Computed values

* hydroxyl-terminated α-Al2O3(0001) (15.3 μ-OH/nm²), band of the O-H stretch of hydrogen-bonded OH bonded to two Al and Mo (the lower in wavenumber of 2 such; one mode per cell) at the reacting site after the step O-H* + MoOCl4 → O-MoOCl3* + HCl, 1.4 nm² cell: rev-vdW-DF2 (remark: such values missed their lab check in r2SCAN+rVV10; the product may have lower forms) wave number (harmonic) 3263 cm-1
* short-circuited ZrN(111)/Al0.75Sc0.25N(0001)/ZrN(111) capacitor with a wurtzite film and Zr-terminated electrodes, 8 cation planes thick, ordered alloy with zigzag chains of the rarer cation, rock-salt ZrN strained to fit the film, abrupt single-domain model: PBEsol on r²SCAN+rVV10 geometries (remark: not checked against measurements; a band edge is near the Fermi level in r2SCAN+rVV10, so carriers may spill into the film) out-of-plane electric field E_film (negative if opposed to the polarization P) 5.9 MV/cm
* a single Al adatom on bare GaN(10-10): transition-state theory on PBEsol with r²SCAN+rVV10's prefactor (remark: the same calculation in r2SCAN+rVV10 missed its lab check on barriers) site-to-site jump frequency per path along the easiest direction at 25 °C 2.2e+07 s⁻¹, site-to-site jump frequency per path along the easiest direction at 100 °C 2.4e+08 s⁻¹, site-to-site jump frequency per path along the easiest direction at 250 °C 3.8e+09 s⁻¹, site-to-site jump frequency per path along the easiest direction at 400 °C 1.8e+10 s⁻¹
* gaseous Ni(CO)3(py)⁺, doublet, cation of: tricarbonyl(pyridine)nickel: ωB97X-D3(BJ) net atomic charge of nickel in the Hirshfeld scheme 0.13 e, Hirshfeld q_min(CO ligand) 0.16 e, most positive Hirshfeld fragment charge of any coordinated CO 0.18 e, Hirshfeld charge on the pyridine ligand 0.35 e, net Hirshfeld spin population at the Ni site 0.92, Hirshfeld spin population per carbonyl ligand (minimum value) 0.01
* the gas-phase reaction TaCl4(hfac) → TaCl4 + hfac, hfac: hexafluoroacetylacetonato: CCSD(T)//PBE0-D3(BJ) (remark: not checked against measurements) bond dissociation enthalpy (BDE) at 298 K 407.1 kJ/mol
* amorphous 1:3:6 indium-gallium-zinc oxide, Zn atom (neighbours O at 1.91, 2.04 and 2.08 Å; nearest metal Zn at 2.58 Å; 2.01 Å from the defect) with the most spin in its sphere at an O vacancy holding one H (charge 0; as H on metal; the missing O was bonded to 4 Zn; nearest metals Zn at 2.0 Å, Zn at 2.0 Å, Zn at 2.0 Å, Zn at 2.2 Å and Zn at 3.2 Å): HSE06 on r²SCAN geometries (remark: a learned potential made the glass; it may ionize in a larger cell; this form is never the stable one in HSE06) s-like net spin within the atom's PAW radius 0.096 electrons, p spin population ρp inside the atom's PAW sphere 0.065 electrons, d-projected spin population within the atomic PAW sphere 0.003 electrons
* dissociation of cyclo[CH2CH2CHCHCH2CHCHCH]* into cyclo[CH2CHCHCHCH2CHCHCH]* and H* on the Si-terminated PtSi(011) surface (axes b < a < c): rev-vdW-DF2 (remark: this method missed its lab check; the surface itself rearranges) activation barrier relative to the adsorbed reactant 0.88 eV
* Rh(acac)3/O2 thermal ALD of Rh on the Rh(111) substrate with an extra CH3OH step ending each cycle, doses: 10 Pa for 2 s then 100 Pa for 10 s then 100 Pa for 10 s, with 5 s purges, acac: acetylacetonate: a mean-field microkinetic model on r²SCAN+rVV10//rev-vdW-DF2 (worse than guessing on published processes) (remark: this model missed its lab check; the model has no sink for the precursor's carbon, so any that stays limits growth; the slab's lower magnetic state isn't used; self-limited growth) net growth per cycle (GPC) of Rh at 300 °C 0.86 atoms/nm², net growth per cycle (GPC) of Rh at 400 °C 0.79 atoms/nm²